The (010) face of SbGaS2Te (#9) (18.6 Å thick film) was studied in HISS (remark: doubtful: it includes the strain energy of another functional's geometry), where its surface energy equals 0.05 J/m2.